Calculations on Li5Pt2 in Cmmm with r2SCAN+rVV10 yield a density of 7.26 g cm⁻³, an energy above the lowest-energy combination of other phases of 35 meV/atom, a crystal binding energy relative to isolated atoms of 3.31 eV atom⁻¹ and a total density of states (TDOS) at EF of 0.26 per eV per atom.